{"formula": "ordered Cd0.5Zn0.5Se0.25Te0.75", "sg": "No. 115", "xc": "DFT-PBEsol", "Debye temperature from elastic wave velocities [K]": 190.4}
{"formula": "Sc2GeTe", "sg": "No. 166", "xc": "PET-OMat-S (machine-learned potential)", "Debye temperature from elastic wave velocities [K]": 312.4}
{"formula": "K2YScTe4", "sg": "No. 10", "xc": "PBEsol+D3(BJ)-ATM", "Debye temperature from elastic wave velocities [K]": 223.0}
{"formula": "Hg3Zn5S8", "sg": "P3m1", "xc": "DFT-PBEsol", "Debye temperature from elastic wave velocities [K]": 251.0}
{"formula": "NaAgIn2S4", "sg": "No. 82", "xc": "DFT-PBEsol", "Debye temperature from elastic wave velocities [K]": 199.2}
{"formula": "Hf2ZnGa5", "sg": "No. 65", "xc": "PET-OMAD-S (machine-learned potential)", "Debye temperature from elastic wave velocities [K]": 343.3}
{"formula": "In3As2Sb", "sg": "No. 36", "xc": "DFT-PBEsol", "Debye temperature from elastic wave velocities [K]": 216.8}
{"formula": "NaLi3B2F10", "sg": "C2/m", "xc": "DFT-PBEsol", "Debye temperature from elastic wave velocities [K]": 407.1}
{"formula": "calcium disulfide", "sg": "No. 15", "xc": "DFT-HSE06", "Debye temperature from elastic wave velocities [K]": 365.3}
{"formula": "ordered Rb1.5K0.5Se", "sg": "No. 115", "xc": "DFT-PBEsol", "Debye temperature from elastic wave velocities [K]": 148.1}
{"formula": "ordered Hg0.25Mg0.75S0.5Te0.5", "sg": "No. 156", "xc": "DFT-PBEsol", "Debye temperature from elastic wave velocities [K]": 195.6}
{"formula": "YCuOS", "sg": "No. 129", "xc": "DFT-PBEsol", "Debye temperature from elastic wave velocities [K]": 385.1}
{"formula": "GaAl2As3", "sg": "No. 36", "xc": "GFN1-xTB (tight binding)", "Debye temperature from elastic wave velocities [K]": 307.7}
{"formula": "Li2RbPS4", "sg": "No. 121", "xc": "SOGGA", "Debye temperature from elastic wave velocities [K]": 294.2}
{"formula": "Ba3Cu2Cd2As4", "sg": "No. 164", "xc": "DFT-r2SCAN", "Debye temperature from elastic wave velocities [K]": 259.7}
{"formula": "W3VN4", "sg": "Pm", "xc": "DFT-PBEsol", "Debye temperature from elastic wave velocities [K]": 348.9}
{"formula": "MgBiO3", "sg": "No. 148", "xc": "BEEF-vdW", "Debye temperature from elastic wave velocities [K]": 423.4}
{"formula": "Ag2PbSeTe2", "sg": "No. 36", "xc": "DFT-PBEsol", "Debye temperature from elastic wave velocities [K]": 98.28}
{"formula": "BeZnS2", "sg": "I-42d", "xc": "DFT-PBEsol", "Debye temperature from elastic wave velocities [K]": 482.8}
{"formula": "ScTi3N4", "sg": "No. 65", "xc": "DFT-PBEsol", "Debye temperature from elastic wave velocities [K]": 937.2}
{"formula": "Ga3BP4", "sg": "No. 38", "xc": "PET-MAD-S 1.6 (machine-learned potential)", "Debye temperature from elastic wave velocities [K]": 506.2}
{"formula": "BaCa2Sb2", "sg": "No. 164", "xc": "DFT-PBEsol", "Debye temperature from elastic wave velocities [K]": 206.0}
{"formula": "CrMn2Ru", "sg": "No. 225", "xc": "DFT-PBEsol", "remark": "doubtful", "Debye temperature from elastic wave velocities [K]": 406.9}
{"formula": "MgZrGa2", "sg": "No. 123", "xc": "DFT-PBEsol", "Debye temperature from elastic wave velocities [K]": 413.6}
{"formula": "Li2ZnGeS2Se2", "sg": "No. 5", "xc": "DFT-PBEsol", "Debye temperature from elastic wave velocities [K]": 267.7}
{"formula": "Al6PAs4Sb", "sg": "Pmm2", "xc": "PET-OMAD-S (machine-learned potential)", "Debye temperature from elastic wave velocities [K]": 358.9}
{"formula": "In5GaN6", "sg": "No. 21", "xc": "DFT-PBEsol", "Debye temperature from elastic wave velocities [K]": 397.9}
{"formula": "Rb2KTlI4", "sg": "No. 10", "xc": "DFT-PBEsol", "Debye temperature from elastic wave velocities [K]": 109.4}
{"formula": "HfSn3Zr4N2", "sg": "No. 69", "xc": "DFT-PBEsol", "Debye temperature from elastic wave velocities [K]": 318.0}
{"formula": "RbAsTe2", "sg": "No. 160", "xc": "DFT-PBEsol", "Debye temperature from elastic wave velocities [K]": 189.4}
{"formula": "ordered In0.5Al0.25Ga0.25Se", "sg": "No. 5", "xc": "DFT-PBEsol", "Debye temperature from elastic wave velocities [K]": 127.9}
{"formula": "IrCu", "sg": "No. 141", "xc": "DFT-PBEsol", "Debye temperature from elastic wave velocities [K]": 340.9}